DFT results

ZrTa2Fe3 (P4/mmm), spins ferromagnetic
functional: WC
density of states within about 0.4 eV of the Fermi energy: 0.820 states/eV per atom
spin polarization near the Fermi level: 46.38 %
largest single-site spin moment (m_max): 0.956 μ_B

titanium tin tantalum sulfide (TiSnTaS6) (R3), under biaxial strain of -0.8% in the (0001) plane
functional: DFT (r2SCAN)
density of states within about 0.2 eV of the Fermi energy: 0.198 states/eV per atom